{"formula": "Zn2PdMg", "sg": "#139", "case": "start: r²SCAN", "xc": "G0W0 from r2SCAN", "quasiparticle renormalization factor Z at E_F from G₀W₀ on top of r²SCAN": 0.74, "G0W0 band narrowing at the Fermi level (r2SCAN starting point) [%]": -2, "occupied bandwidth from G₀W₀ on top of r²SCAN [eV]": 9.73}